Simulation summary

r2SCAN+D3 run on red bronze KMo3O9 finished: Mo spin moment = 0.00 Bohr magnetons